{"compound": "reaction Ir(C2H4)2(acac)* → Ir(C2H4)2* + acac* on Ir(211) precovered with 7.7 O per nm²", "system": "1.82 nm² cell, acac: acetylacetonate", "method": "r2SCAN+rVV10//rev-vdW-DF2", "remark": "the same calculation in rev-vdW-DF2 missed its lab check on clean surfaces' barriers; the barrier may be too high, as the path starts above the reactants' lowest state; only an estimate, as no saddle converged", "activation energy from the adsorbed reactant [eV]": 1.47, "transition-state level on the energy profile, with the gas-phase reactant as zero [eV]": -1.25, "change in apparent activation energy relative to the clean surface, both measured from the gas phase [eV]": 2.50}